{"compound": "hexagonal Sc₅Sb₃S", "space_group": "P6₃/mcm, #193", "system": "In atom occupying a Sc lattice site (In_Sc) (8-fold site), with 3.33% indium", "method": "MS0", "average DOS within approximately ±0.4 eV of the Fermi level [states/eV per atom]": 0.641}
{"compound": "MgNiIn", "space_group": "Pnma", "system": "(010) surface, 6.4 Å film", "method": "DFT-r2SCAN", "surface energy per unit area [J/m^2]": 1.07}
{"compound": "ZnV2O6", "space_group": "Amm2", "system": "(110) surface, 7.4 Å film", "method": "DFT-r2SCAN", "conduction band minimum below the vacuum level [eV]": 5.57}
{"compound": "triclinic Hf₂Nb₂C₃", "space_group": "P1̄, #2", "system": "neutral Hf interstitial (Hfᵢ), supercell size: 35 atoms, reference: pure elements", "method": "DFT-HSE06", "remark": "doubtful: it includes the strain energy of another functional's geometry", "ΔEf [eV]": 7.13}